DFT results

With r2SCAN+rVV10, we obtain for C2H3O3PPb in R-3 a number of electrons in occupied 6s states per Pb atom of 1.9, a DOS-weighted average of E − E_VBM over occupied Pb 6s states of -4.64 eV, a number of electrons in occupied 6p states per Pb atom of 0.9, a DOS-weighted average of E − E_VBM over occupied Pb 6p states of -3.11 eV, a number of electrons in occupied 1s states per H atom of 0.7 and a DOS-weighted average of E − E_VBM over occupied H 1s states of -5.57 eV. Calculations on Sc₄IrZn₃ in P4/mmm with r²SCAN yield a net magnetization of 0.004 T and a Fermi-level spin polarization of 3 %. Calculations on ZrPd2Si2 in Cmc21 with r²SCAN yield a real permittivity ε′ at 633 nm of 1.5 and an Im(ε) at 633 nm of 16. With r²SCAN, we obtain for TiVIrAl in F-43m a net magnetization of 0.60 T. Calculations on Cs₃KMn₂Cl₈ in P3̄m1 with r2SCAN+U+rVV10 yield an effective mass of electrons of 0.58 m0. Calculations on AuZnAl in F4̄3m with r²SCAN yield a real permittivity ε′ at 633 nm of -20 and an Im(ε) at 633 nm of 4.9. Calculations on Li₃TeSe₃Cl in R3m with r2SCAN + spin-orbit coupling yield a r2SCAN band gap with spin-orbit coupling of 1.94 eV. Calculations on BaCaPd₂In₂ in P3̄m1 with r²SCAN yield a Ba 5d contribution to N(EF) in states per eV per Ba atom of 0.56, a Ca 3d contribution to N(EF) in states per eV per Ca atom of 0.41, a Pd 4d contribution to N(EF) in states per eV per Pd atom of 0.19, an In 5s contribution to N(EF) in states per eV per In atom of 0.039 and an In 5p contribution to N(EF) in states per eV per In atom of 1.02. Calculations on Sr₂HfTaO₆ in Fm3̄m with r²SCAN yield a K0 of 186 GPa. Calculations on CsKAu₂ in Amm2 with r2SCAN + spin-orbit coupling yield a r2SCAN band gap with spin-orbit coupling of 0.22 eV. Calculations on Y5PSe4 in I4/mmm with r²SCAN yield an imaginary dielectric function ε2 (interband only) at 3 eV of 2.7 and an imaginary dielectric function ε2 (interband only) at 5 eV of 7.4. With HSE, we obtain for CuAl₂CrTi₂S₈ in Cm a calculated direct gap Eg^dir of 1.42 eV. With r²SCAN, we obtain for Ca₂Ir₂Ga₃Sn in Cm a mean atoms-in-molecules (AIM) charge on Ca of 1.40 e, a mean atoms-in-molecules (AIM) charge on Ir of -1.62 e, a mean atoms-in-molecules (AIM) charge on Ga of 0.13 e and a mean atoms-in-molecules (AIM) charge on Sn of 0.07 e. Calculations on HgAl₂TeSe₃ in P1 with r2SCAN+rVV10 yield a conduction-band effective mass at 12° from [11̄0] of 0.16 m0, a conduction-band effective mass at 13° from [110] of 0.18 m0 and an electron effective mass me* at 7° from the (001) normal of 0.36 m0. With r²SCAN, we obtain for CrPt₅ in P6̄2m a distance between nearest platinum atoms of 2.74 angstrom and a nearest-neighbour Cr–Pt distance of 2.75 angstrom. Calculations on Sc3PSe2 in C2/m with r²SCAN yield an elastic stiffness C11 of 164 GPa, an elastic stiffness C12 of 47.2 GPa, an elastic stiffness C13 of 58.1 GPa, an elastic stiffness C22 of 165 GPa, an elastic stiffness C23 of 59.5 GPa and an elastic stiffness C33 of 151 GPa. Calculations on NiMnSe₄ in P2/m with r2SCAN+rVV10 yield an E_form of -0.48 eV per atom. With r²SCAN, we obtain for Y₂P in Pnma a color coordinate L* of 68, an a* value of 7, a CIE b* of 2 and a chroma in the CIE L*a*b* colour space of 7. With r2SCAN + spin-orbit coupling, we obtain for C₁₁H₁₁F₅O₃S in P1̄ a valence-band spin splitting Δv of 0.00 meV, a valence-band linear Rashba/Dresselhaus spin-splitting coefficient of 0.00 eV Å, an energy separation of the spin-split conduction bands of 0.00 meV and a linear spin-splitting coefficient of the conduction band of 0.00 eV Å. With r2SCAN+rVV10, we obtain for Rb3Ac2PaS6 in C2/m a nearest-neighbour Pa–S distance of 2.82 angstrom, a nearest-neighbour Ac–S distance of 3.00 angstrom and a nearest-neighbour Rb–S distance of 3.31 angstrom. Calculations on Sc₃Co₂Ge₇ in Cmmm with r²SCAN yield a color coordinate L* of 80, an a* value of 1, a CIE b* of 1 and a chroma in the CIE L*a*b* colour space of 1. Calculations on Rh₅Zn₂GaB₂ in P4/mbm with r²SCAN yield an imaginary dielectric function ε2 (interband only) at 0.5 eV of 62, an imaginary dielectric function ε2 (interband only) at 0.75 eV of 39, an imaginary dielectric function ε2 (interband only) at 1 eV of 28, an imaginary dielectric function ε2 (interband only) at 1.25 eV of 20, an imaginary dielectric function ε2 (interband only) at 1.5 eV of 16 and an imaginary dielectric function ε2 (interband only) at 2 eV of 16. With r2SCAN+rVV10, we obtain for C₆H₅BKN₃ in P1̄ a number of electrons in occupied 2p states per N atom of 3.6, a DOS-weighted average of E − E_VBM over occupied N 2p states of -2.78 eV, a number of electrons in occupied 1s states per H atom of 0.7 and a DOS-weighted average of E − E_VBM over occupied H 1s states of -4.89 eV. With HSE, we obtain for KTl₂BiBr₆ in R3 a calculated energy band gap of 3.96 eV. With r²SCAN, we obtain for Ca2RhIrN2 in Pmmm a ρλ product along the least favorable axis of 34.1 ×10⁻¹⁶ Ω m². Calculations on La5Cu in C2/m with r²SCAN yield a ρλ product along the least favorable axis of 25.2 ×10⁻¹⁶ Ω m². Calculations on Zr₃InN in R3̄c with r²SCAN yield an In quadrupolar coupling constant CQ (absolute value) of 72.3 MHz, a highest In NQR frequency of 12.1 MHz, an EFG Vzz (N) of 0.32 ×10²¹ V/m², a ηQ(N) of 0.00, a N quadrupolar coupling constant CQ (absolute value) of 0.156 MHz and a highest N NQR frequency of 0.117 MHz. With r²SCAN, we obtain for Sc₄TiIn₃ in I4/mmm a V/N of 22.1 Å³ per atom. With r2SCAN+U, we obtain for ZnUF₆ in C2/m a convex hull distance ΔE_hull of 63 meV/atom and a volumetric mass density of 5.01 g/cc. With r²SCAN, we obtain for La₁₁Ni₄In₉ in Cmmm an E_form of -0.58 eV per atom. Calculations on K2MnSnI6 in R-3 with r2SCAN+U+rVV10 yield a V/N of 40.3 Å³ per atom. Calculations on Cs₂TiTe₃ in Cmcm with r2SCAN+rVV10 yield an E_form of -1.15 eV per atom.